First-principles data

Calculations on tetragonal CuAgY2 [P4/mmm, tetragonal] with HSE yield a Debye characteristic temperature from elastic data of 267.2 K. Calculations on monoclinic RbClF2 [C2/m, monoclinic] with GGA-PBEsol yield a Debye characteristic temperature from elastic data of 119.1 K. With LDA, we obtain for rhombohedral RhNaSe2 [R-3m, rhombohedral] a Debye characteristic temperature from elastic data of 274.9 K. Calculations on Ag2CS3 [P21/m] with GGA-PBEsol yield a Debye characteristic temperature from elastic data of 193.4 K.